{"compound": "Ag6GeSO8", "space_group": "I41/amd", "system": "under biaxial strain of +0.5% in the (001) plane", "method": "r2SCAN", "energy relative to the unstrained cell [meV/atom]": 0.085, "mean in-plane stress, positive in tension [GPa]": 0.367}
{"compound": "Ga3AlAs3Sb", "space_group": "R3m", "system": "under biaxial strain of -1.2% in the (0001) plane", "method": "PET-OMat-S+D3(BJ) (machine-learned potential)", "energy relative to the unstrained cell [meV/atom]": 3.007, "mean in-plane stress, positive in tension [GPa]": -1.690}
{"compound": "Ba2La2O5", "space_group": "P21/c", "system": "under biaxial strain of +1.5% in the (001) plane", "method": "PBEsol", "energy relative to the unstrained cell [meV/atom]": 2.927, "mean in-plane stress, positive in tension [GPa]": 1.864}
{"compound": "2H-ScCuO2", "system": "-0.75% [0001] uniaxial strain", "method": "MACE-MPA-0 (machine-learned potential)", "energy relative to the unstrained cell [meV/atom]": 0.621, "uniaxial stress, positive in tension [GPa]": -2.043}
{"compound": "wolframite-type GaTaO4", "space_group": "P2/c", "system": "under biaxial strain of +1% in the (010) plane", "method": "PBEsol", "energy relative to the unstrained cell [meV/atom]": 2.347, "mean in-plane stress, positive in tension [GPa]": 3.522}
{"compound": "NiPd5Si3", "space_group": "I-4m2", "system": "-1.5% uniaxial strain along [100], other dimensions held", "method": "SevenNet-l3i5 (machine-learned potential)", "energy relative to the unstrained cell [meV/atom]": 2.786, "uniaxial stress, positive in tension [GPa]": -3.933}
{"compound": "Cs2NbI6", "space_group": "Fm-3m", "system": "under biaxial strain of -1.2% in the (110) plane", "method": "PET-OMAD-S (machine-learned potential)", "energy relative to the unstrained cell [meV/atom]": 1.016, "mean in-plane stress, positive in tension [GPa]": -0.349}
{"compound": "GaBN2", "space_group": "P-4m2", "system": "+2% uniaxial strain along [110], other dimensions held", "method": "PET-MAD-S 1.6+D3(BJ) (machine-learned potential)", "energy relative to the unstrained cell [meV/atom]": 4.373, "uniaxial stress, positive in tension [GPa]": 8.404}
{"compound": "Zn4TeSSe2", "space_group": "Cm", "system": "+1.2% [010] uniaxial strain", "method": "PET-OMat-S (machine-learned potential)", "energy relative to the unstrained cell [meV/atom]": 0.736, "uniaxial stress, positive in tension [GPa]": 0.826}
{"compound": "monoclinic Cu2GeS3", "space_group": "Cc", "system": "under +1.12% shear between [001] and [010]", "method": "SevenNet-0 (machine-learned potential)", "energy relative to the unstrained cell [meV/atom]": 0.164, "shear stress [GPa]": 0.250}
{"compound": "Sn3S", "space_group": "Pmm2", "system": "+3% biaxial strain in the (001) plane, other dimensions held", "method": "vdW-DF-cx", "energy relative to the unstrained cell [meV/atom]": 17.96, "mean in-plane stress, positive in tension [GPa]": 3.227}
{"compound": "Cd2Hg2Te3S", "space_group": "P1", "system": "-2% [001] uniaxial strain", "method": "PET-OMAD-S (machine-learned potential)", "energy relative to the unstrained cell [meV/atom]": 0.750, "uniaxial stress, positive in tension [GPa]": -0.371}
{"compound": "IrGa2O6", "space_group": "Pnnm", "system": "+1% [100] uniaxial strain", "method": "MACE-MPA-0 (machine-learned potential)", "energy relative to the unstrained cell [meV/atom]": 0.132, "uniaxial stress, positive in tension [GPa]": 0.391}
{"compound": "Na2H11PO8", "space_group": "Pmn21", "system": "+3% uniaxial strain along [100], other dimensions held", "method": "r2SCAN+D3(BJ)-ATM", "energy relative to the unstrained cell [meV/atom]": 1.365, "uniaxial stress, positive in tension [GPa]": 1.529}
{"compound": "Cd3ZnS3Te", "space_group": "P3m1", "system": "-2% uniaxial strain along [11-20]", "method": "PBEsol", "energy relative to the unstrained cell [meV/atom]": 1.487, "uniaxial stress, positive in tension [GPa]": -0.925}
{"compound": "YWAs3", "space_group": "P21/m", "system": "under biaxial strain of -1% in the (001) plane", "method": "MACE-MPA-0 (machine-learned potential)", "energy relative to the unstrained cell [meV/atom]": 0.499, "mean in-plane stress, positive in tension [GPa]": -0.254}
{"compound": "Nb5W4Co", "space_group": "P4/mmm", "system": "under biaxial strain of +3% in the (100) plane", "method": "SevenNet-0 (machine-learned potential)", "remark": "not the ground state", "energy relative to the unstrained cell [meV/atom]": 17.85, "mean in-plane stress, positive in tension [GPa]": 5.630}
{"compound": "La2YBiTe2", "space_group": "Imm2", "system": "-2.4% [001] uniaxial strain", "method": "PET-OMat-S (machine-learned potential)", "energy relative to the unstrained cell [meV/atom]": 2.195, "uniaxial stress, positive in tension [GPa]": -0.901}
{"compound": "CrFe5Al2", "space_group": "I4/mmm", "system": "+2.4% uniaxial strain along [001], other dimensions held", "method": "PBEsol", "energy relative to the unstrained cell [meV/atom]": 5.650, "uniaxial stress, positive in tension [GPa]": 6.654}
{"compound": "Sr2Cu2O5", "space_group": "Pbam", "system": "-2% uniaxial strain along [001]", "method": "HSE06", "energy relative to the unstrained cell [meV/atom]": 3.260, "uniaxial stress, positive in tension [GPa]": -4.289}
{"compound": "V4Co5Sb5", "space_group": "I-4", "system": "under biaxial strain of +2% in the (100) plane", "method": "PBEsol", "energy relative to the unstrained cell [meV/atom]": 10.47, "mean in-plane stress, positive in tension [GPa]": 5.016}
{"compound": "Sn4SiCGe4", "space_group": "P1", "system": "under biaxial strain of -1% in the (001) plane", "method": "PBEsol", "energy relative to the unstrained cell [meV/atom]": 2.130, "mean in-plane stress, positive in tension [GPa]": -1.334}
{"compound": "tetragonal perovskite KNbO3", "system": "under biaxial strain of -1% in the (110) plane", "method": "PET-OMAD-S+D3(BJ) (machine-learned potential)", "energy relative to the unstrained cell [meV/atom]": 2.076, "mean in-plane stress, positive in tension [GPa]": -2.721}
{"compound": "CsNaBr2", "space_group": "P4/nmm", "system": "under biaxial strain of -1.5% in the (001) plane", "method": "PET-OMAD-S (machine-learned potential)", "energy relative to the unstrained cell [meV/atom]": 1.744, "mean in-plane stress, positive in tension [GPa]": -0.513}